[r2SCAN+rVV10] Ag₂GeSiSe₄ (No. 31): electron density of states mass = 1.0 m_e, effective density of conduction states at 300 K = 2.6e+19 per cm³, distance to the next conduction band = 0.08 eV, hole mass = 0.52 m_e, hole density of states mass = 1.4 m_e, effective density of valence states at 300 K = 4.1e+19 per cm³
[DFT-r2SCAN] SrAg2TeO6 (P21/c): electron density of states mass = 6.0 m_e, effective density of conduction states at 300 K = 3.6e+20 per cm³, distance to the next conduction band of its spin = 0.00 eV, hole mass = 2.1 m_e, hole density of states mass = 7.6 m_e, effective density of valence states at 300 K = 5.3e+20 per cm³
[DFT-r2SCAN] TaPrNaKO₅ (No. 129): electron density of states mass = 0.96 m_e, effective density of conduction states at 300 K = 2.3e+19 per cm³, distance to the next conduction band = 0.81 eV, hole mass = 2.0 m_e, hole density of states mass = 3.4 m_e, effective density of valence states at 300 K = 1.6e+20 per cm³
[DFT-r2SCAN] CrLa₄OSe₆ (No. 31): electron density of states mass = 5.6 m_e, effective density of conduction states at 300 K = 3.3e+20 per cm³, distance to the next conduction band of its spin = 0.00 eV, hole mass = 2.9 m_e, hole density of states mass = 2.5 m_e, effective density of valence states at 300 K = 9.8e+19 per cm³
[r2SCAN+rVV10] SnBi₂Te₄ (No. 166): electron density of states mass = 0.33 m_e, effective density of conduction states at 300 K = 4.7e+18 per cm³, distance to the next conduction band = 0.17 eV, hole mass = 0.23 m_e, hole density of states mass = 0.79 m_e, effective density of valence states at 300 K = 1.7e+19 per cm³
[DFT-r2SCAN] TaCu₂TlS₄ (No. 40): electron density of states mass = 3.3 m_e, effective density of conduction states at 300 K = 1.5e+20 per cm³, distance to the next conduction band = 0.00 eV, hole mass = 1.7 m_e, hole density of states mass = 2.5 m_e, effective density of valence states at 300 K = 1e+20 per cm³
[r2SCAN+rVV10] RbMg(NH)(NH2) (Pnma): electron density of states mass = 0.38 m_e, effective density of conduction states at 300 K = 5.8e+18 per cm³, distance to the next conduction band = 1.48 eV, hole mass = 2.0 m_e, hole density of states mass = 7.3 m_e, effective density of valence states at 300 K = 4.9e+20 per cm³
[r2SCAN+rVV10] Sr₂K₃Cl₇ (No. 139): electron density of states mass = 0.50 m_e, effective density of conduction states at 300 K = 9e+18 per cm³, distance to the next conduction band = 0.75 eV, hole mass = 8.6 m_e, hole density of states mass = 9.1 m_e, effective density of valence states at 300 K = 6.8e+20 per cm³
[DFT-r2SCAN] In₂SiF₆ (No. 225): electron density of states mass = 1.3 m_e, effective density of conduction states at 300 K = 3.8e+19 per cm³, distance to the next conduction band = 0.93 eV, hole mass = 4.1 m_e, hole density of states mass = 19 m_e, effective density of valence states at 300 K = 2e+21 per cm³
[DFT-r2SCAN] Ir₂MgNa₃O₆ (No. 12): electron density of states mass = 16 m_e, effective density of conduction states at 300 K = 1.6e+21 per cm³, distance to the next conduction band of its spin = 1.79 eV, hole mass = 13 m_e, hole density of states mass = 20 m_e, effective density of valence states at 300 K = 2.2e+21 per cm³
[r2SCAN+U] CsVS₂O₈ (No. 147): electron density of states mass = 4.0 m_e, effective density of conduction states at 300 K = 2e+20 per cm³, distance to the next conduction band of its spin = 2.04 eV, distance to the conduction bottom of the other spin = 1.29 eV, hole mass = 5.7 m_e, hole density of states mass = 8.2 m_e
[DFT-r2SCAN] Na₅SbO₅ (No. 15): electron density of states mass = 0.43 m_e, effective density of conduction states at 300 K = 7.2e+18 per cm³, distance to the next conduction band = 1.35 eV, hole mass = 12 m_e, hole density of states mass = 14 m_e, effective density of valence states at 300 K = 1.3e+21 per cm³